{"formula": "Ba2InMoO6", "sg": "I4/mmm, No. 139", "xc": "r2SCAN+U", "root mean square atomic displacement (O, ∥ c, 298 K) [angstrom]": 0.096, "r.m.s. amplitude of thermal vibration of O transverse to the c-axis at T = 298 K [angstrom]": 0.096}
{"formula": "Rb3Ag3P2", "sg": "R-3m", "xc": "r2SCAN+rVV10", "root mean square atomic displacement (Rb, ∥ c, 298 K) [angstrom]": 0.158, "r.m.s. amplitude of thermal vibration of Rb transverse to the c-axis at T = 298 K [angstrom]": 0.168, "root mean square atomic displacement (Ag, ∥ c, 298 K) [angstrom]": 0.139, "r.m.s. amplitude of thermal vibration of Ag transverse to the c-axis at T = 298 K [angstrom]": 0.134, "root mean square atomic displacement (P, ∥ c, 298 K) [angstrom]": 0.119, "r.m.s. amplitude of thermal vibration of P transverse to the c-axis at T = 298 K [angstrom]": 0.137}
{"formula": "Sr2ZnSbP", "sg": "P21/m, No. 11", "xc": "r2SCAN+rVV10", "rms displacement of Sr along the a axis at 298 K [angstrom]": 0.129, "Sr rms displacement from equilibrium along b, ⟨u_b²⟩^(1/2), at 298 K [angstrom]": 0.102, "root mean square atomic displacement (Sr, ∥ c, 298 K) [angstrom]": 0.108, "rms displacement of Zn along the a axis at 298 K [angstrom]": 0.108, "Zn rms displacement from equilibrium along b, ⟨u_b²⟩^(1/2), at 298 K [angstrom]": 0.114, "root mean square atomic displacement (Zn, ∥ c, 298 K) [angstrom]": 0.127}
{"formula": "β-KCeF4", "xc": "r2SCAN+U", "rms displacement of K along the a axis at 298 K [angstrom]": 0.108, "K rms displacement from equilibrium along b, ⟨u_b²⟩^(1/2), at 298 K [angstrom]": 0.141, "root mean square atomic displacement (K, ∥ c, 298 K) [angstrom]": 0.113, "rms displacement of Ce along the a axis at 298 K [angstrom]": 0.082, "Ce rms displacement from equilibrium along b, ⟨u_b²⟩^(1/2), at 298 K [angstrom]": 0.073, "root mean square atomic displacement (Ce, ∥ c, 298 K) [angstrom]": 0.090}
{"formula": "CaRuO4", "sg": "Pbcn, No. 60", "xc": "DFT-r2SCAN", "rms displacement of Ca along the a axis at 298 K [angstrom]": 0.094, "Ca rms displacement from equilibrium along b, ⟨u_b²⟩^(1/2), at 298 K [angstrom]": 0.104, "root mean square atomic displacement (Ca, ∥ c, 298 K) [angstrom]": 0.109, "rms displacement of Ru along the a axis at 298 K [angstrom]": 0.090, "Ru rms displacement from equilibrium along b, ⟨u_b²⟩^(1/2), at 298 K [angstrom]": 0.090, "root mean square atomic displacement (Ru, ∥ c, 298 K) [angstrom]": 0.079}
{"formula": "beta-trisilicon tetranitride", "xc": "DFT-r2SCAN", "root mean square atomic displacement (Si, ∥ c, 298 K) [angstrom]": 0.048, "r.m.s. amplitude of thermal vibration of Si transverse to the c-axis at T = 298 K [angstrom]": 0.052, "root mean square atomic displacement (N, ∥ c, 298 K) [angstrom]": 0.056, "r.m.s. amplitude of thermal vibration of N transverse to the c-axis at T = 298 K [angstrom]": 0.062}
{"formula": "CoGaAlO4", "sg": "P41", "xc": "r2SCAN+U", "root mean square atomic displacement (Co, ∥ c, 298 K) [angstrom]": 0.064, "r.m.s. amplitude of thermal vibration of Co transverse to the c-axis at T = 298 K [angstrom]": 0.062, "root mean square atomic displacement (Ga, ∥ c, 298 K) [angstrom]": 0.058, "r.m.s. amplitude of thermal vibration of Ga transverse to the c-axis at T = 298 K [angstrom]": 0.056, "root mean square atomic displacement (Al, ∥ c, 298 K) [angstrom]": 0.058, "r.m.s. amplitude of thermal vibration of Al transverse to the c-axis at T = 298 K [angstrom]": 0.058}
{"formula": "ZrSi2-type hafnium digermanide", "xc": "DFT-r2SCAN", "rms displacement of Hf along the a axis at 298 K [angstrom]": 0.063, "Hf rms displacement from equilibrium along b, ⟨u_b²⟩^(1/2), at 298 K [angstrom]": 0.065, "root mean square atomic displacement (Hf, ∥ c, 298 K) [angstrom]": 0.064, "rms displacement of Ge along the a axis at 298 K [angstrom]": 0.070, "Ge rms displacement from equilibrium along b, ⟨u_b²⟩^(1/2), at 298 K [angstrom]": 0.080, "root mean square atomic displacement (Ge, ∥ c, 298 K) [angstrom]": 0.067}
{"formula": "rhombohedral chromic iodide", "xc": "r2SCAN+U+rVV10", "root mean square atomic displacement (Cr, ∥ c, 298 K) [angstrom]": 0.127, "r.m.s. amplitude of thermal vibration of Cr transverse to the c-axis at T = 298 K [angstrom]": 0.106, "root mean square atomic displacement (I, ∥ c, 298 K) [angstrom]": 0.138, "r.m.s. amplitude of thermal vibration of I transverse to the c-axis at T = 298 K [angstrom]": 0.125}
{"formula": "UCo2P2", "sg": "P4/nmm, No. 129", "xc": "DFT-r2SCAN", "root mean square atomic displacement (U, ∥ c, 298 K) [angstrom]": 0.061, "r.m.s. amplitude of thermal vibration of U transverse to the c-axis at T = 298 K [angstrom]": 0.059, "root mean square atomic displacement (Co, ∥ c, 298 K) [angstrom]": 0.062, "r.m.s. amplitude of thermal vibration of Co transverse to the c-axis at T = 298 K [angstrom]": 0.065, "root mean square atomic displacement (P, ∥ c, 298 K) [angstrom]": 0.063, "r.m.s. amplitude of thermal vibration of P transverse to the c-axis at T = 298 K [angstrom]": 0.067}
{"formula": "sanguite (potassium trichloridocuprate(II))", "sg": "P21/c, No. 14", "xc": "DFT-r2SCAN", "rms displacement of K along the a axis at 298 K [angstrom]": 0.172, "K rms displacement from equilibrium along b, ⟨u_b²⟩^(1/2), at 298 K [angstrom]": 0.157, "root mean square atomic displacement (K, ∥ c, 298 K) [angstrom]": 0.198, "rms displacement of Cu along the a axis at 298 K [angstrom]": 0.176, "Cu rms displacement from equilibrium along b, ⟨u_b²⟩^(1/2), at 298 K [angstrom]": 0.130, "root mean square atomic displacement (Cu, ∥ c, 298 K) [angstrom]": 0.160}
{"formula": "Y3MnAlS7", "sg": "P63", "xc": "DFT-r2SCAN", "root mean square atomic displacement (Y, ∥ c, 298 K) [angstrom]": 0.092, "r.m.s. amplitude of thermal vibration of Y transverse to the c-axis at T = 298 K [angstrom]": 0.092, "root mean square atomic displacement (Mn, ∥ c, 298 K) [angstrom]": 0.093, "r.m.s. amplitude of thermal vibration of Mn transverse to the c-axis at T = 298 K [angstrom]": 0.100, "root mean square atomic displacement (Al, ∥ c, 298 K) [angstrom]": 0.076, "r.m.s. amplitude of thermal vibration of Al transverse to the c-axis at T = 298 K [angstrom]": 0.092}
{"formula": "Li4(OH)3Cl", "sg": "P21/m", "xc": "DFT-r2SCAN", "rms displacement of H along the a axis at 298 K [angstrom]": 0.195, "H rms displacement from equilibrium along b, ⟨u_b²⟩^(1/2), at 298 K [angstrom]": 0.205, "root mean square atomic displacement (H, ∥ c, 298 K) [angstrom]": 0.191, "rms displacement of Cl along the a axis at 298 K [angstrom]": 0.155, "Cl rms displacement from equilibrium along b, ⟨u_b²⟩^(1/2), at 298 K [angstrom]": 0.141, "root mean square atomic displacement (Cl, ∥ c, 298 K) [angstrom]": 0.129}
{"formula": "Na2BSO4F3", "sg": "P-1, No. 2", "xc": "DFT-r2SCAN", "rms displacement of Na along the a axis at 298 K [angstrom]": 0.146, "Na rms displacement from equilibrium along b, ⟨u_b²⟩^(1/2), at 298 K [angstrom]": 0.140, "root mean square atomic displacement (Na, ∥ c, 298 K) [angstrom]": 0.143, "rms displacement of B along the a axis at 298 K [angstrom]": 0.111, "B rms displacement from equilibrium along b, ⟨u_b²⟩^(1/2), at 298 K [angstrom]": 0.118, "root mean square atomic displacement (B, ∥ c, 298 K) [angstrom]": 0.110}
{"formula": "CsScGeS3", "sg": "P21/m, No. 11", "xc": "r2SCAN+rVV10", "rms displacement of Ge along the a axis at 298 K [angstrom]": 0.124, "Ge rms displacement from equilibrium along b, ⟨u_b²⟩^(1/2), at 298 K [angstrom]": 0.109, "root mean square atomic displacement (Ge, ∥ c, 298 K) [angstrom]": 0.110, "rms displacement of S along the a axis at 298 K [angstrom]": 0.107, "S rms displacement from equilibrium along b, ⟨u_b²⟩^(1/2), at 298 K [angstrom]": 0.095, "root mean square atomic displacement (S, ∥ c, 298 K) [angstrom]": 0.105}
{"formula": "Sr2(NO3)(OH)3", "sg": "P-62m, No. 189", "xc": "DFT-r2SCAN", "root mean square atomic displacement (O, ∥ c, 298 K) [angstrom]": 0.208, "r.m.s. amplitude of thermal vibration of O transverse to the c-axis at T = 298 K [angstrom]": 0.120}